Relaxed structures from a DFT study of these cases:
- bulk wurtzite Al0.86B0.14N; ordered alloy with zigzag chains of the rarer cation, stress-free
- bulk fluorite-type NiSi2; stress-free
- a shorted capacitor of wurtzite Al0.86B0.14N (0001) between Si-ended NiSi2(111) electrodes; 8 cation planes thick, ordered alloy with zigzag chains of the rarer cation, fluorite-type NiSi2 strained to fit the film, abrupt single-domain model

They can include metastable forms, forms that only their symmetry keeps from distorting, and reference structures, such as a clean host or a free molecule. Many lattices were held, and may come from another functional. Learned potentials proposed many of the starting structures, and made any amorphous part.

A periodic stack of film and electrode (48 Al, 8 B, 56 N, 12 Ni and 24 Si atoms), relaxed in r2SCAN+rVV10 with its third lattice vector free:
148
Lattice="8.0151 0 0 -4.021 6.9563 0 1.7089 -1.8061 28.9781" pbc="T T T"
B 0.064 0.04 0.303
N 0.187 0.053 1.821
N 5.197 0.992 1.821
N -0.574 3.04 1.779
N 4.488 3.971 1.806
N 1.677 5.014 1.786
N -1.336 6.1 1.834
N 2.198 1.787 1.866
B 1.64 0.322 2.409
Al 6.947 1.335 2.394
Al 3.962 2.269 2.379
Al 1.158 3.303 2.383
Al -1.785 4.34 2.376
Al 3.431 5.382 2.4
Al 0.469 6.324 2.385
N 1.521 0.298 4.067
N -1.744 4.278 4.249
N 7.02 1.203 4.293
N 3.987 2.311 4.258
N 1.19 3.351 4.254
N 3.474 5.521 4.297
N 0.483 6.318 4.257
B 8.071 0.033 4.772
Al 5.203 0.99 4.821
Al 2.229 1.905 4.798
Al -0.545 2.97 4.826
Al 4.524 4.017 4.822
Al 1.716 5.047 4.829
Al -1.279 6.003 4.802
N 0.192 0.06 6.463
N 5.205 0.994 6.686
N 2.205 1.785 6.7
N -0.583 3.034 6.687
N 4.497 3.968 6.686
N 1.7 5.006 6.694
N -1.336 6.122 6.701
B 1.638 0.328 7.183
Al 6.974 1.304 7.215
Al 3.964 2.266 7.24
Al 1.166 3.293 7.246
Al -1.782 4.352 7.243
Al 3.463 5.417 7.217
Al 0.479 6.325 7.244
N 1.501 0.301 8.885
N 7.024 1.192 9.114
N 3.983 2.309 9.106
N 1.193 3.348 9.107
N -1.745 4.287 9.103
N 3.48 5.535 9.117
N 0.477 6.32 9.107
B 8.068 0.035 9.602
Al 2.225 1.9 9.642
Al -1.289 6.012 9.643
Al 5.207 0.991 9.654
Al -0.548 2.965 9.653
Al 4.518 4.023 9.654
Al 1.722 5.051 9.66
N 8.204 0.063 11.299
N 5.21 0.999 11.514
N 2.21 1.79 11.543
N -0.585 3.032 11.512
N 4.492 3.972 11.514
N 1.703 5.012 11.53
N -1.334 6.12 11.545
B 1.635 0.33 12.016
Al 4.508 -0.619 12.08
Al 6.97 1.313 12.057
Al 3.98 2.272 12.076
Al 1.158 3.301 12.075
Al -1.788 4.338 12.075
Al 3.465 5.417 12.061
N 1.495 0.305 13.685
N 4.008 2.311 13.945
N 1.181 3.351 13.944
N -1.758 4.26 13.939
N 4.499 -0.622 13.95
N 7.011 1.208 13.955
N 3.478 5.534 13.964
B 8.04 0.06 14.396
Al 2.251 1.918 14.407
Al -1.292 5.98 14.407
Al 1.712 5.053 14.501
Al 5.212 0.997 14.564
Al -0.552 2.972 14.556
Al 4.517 4.011 14.555
N 8.219 0.121 16.06
N 2.611 -0.839 16.316
N 2.238 1.721 16.318
B 1.681 0.336 16.355
N 5.24 0.97 16.444
N -0.573 3.099 16.431
N 4.431 3.947 16.431
N 1.685 5.011 16.369
Al 4.459 -0.652 16.939
Al 1.213 3.276 16.936
Al 3.442 5.469 16.861
Al 6.993 1.383 17.095
Al -1.868 4.349 17.117
Al 3.996 2.217 17.155
Si 7.716 -0.754 19.194
Si 5.747 2.77 19.178
Si 3.819 -0.702 19.281
Si 1.725 2.828 19.277
Ni -0.345 1.537 19.788
Ni 3.751 1.691 19.806
Ni -2.198 5.053 19.812
Ni 1.742 5.084 20.076
Si 1.745 0.441 20.347
Si -0.264 3.869 20.528
Si 3.801 3.968 20.518
Si 5.715 0.441 20.571
Si -0.287 1.6 22.123
Si 3.759 1.656 22.132
Si -2.278 5.062 22.145
Si 1.716 5.174 22.319
Ni 1.767 0.41 22.699
Ni -0.28 3.91 22.842
Ni 3.736 3.985 22.832
Ni 5.725 0.529 22.879
Si 1.752 2.723 23.339
Si 3.729 -0.693 23.559
Si 7.758 -0.661 23.588
Si 5.733 2.82 23.596
Si 1.731 0.474 25.109
Si -0.421 4.016 25.189
Si 3.768 4.019 25.173
Ni 1.68 2.831 25.538
Ni 3.805 -0.67 25.827
Ni 7.777 -0.57 25.867
Ni 5.606 2.731 25.868
Si 3.448 1.63 26.467
Si -0.223 1.932 26.48
Si 1.884 4.945 26.458
Si 5.734 0.493 26.556
Si 5.639 5.168 27.142
N 2.991 1.571 28.276
N -0.049 2.378 28.283
N 2.125 4.577 28.273
N 3.097 -1.546 28.437
N 5.694 0.497 28.406
N 5.203 3.843 28.541
N 8.819 -0.686 28.578
Al 6.955 -0.797 28.91
Al 3.937 0.069 28.926
Al 1.226 1.125 28.861
Al 6.19 2.245 28.888
Al 3.422 3.308 28.864
Al 0.385 4.146 28.877
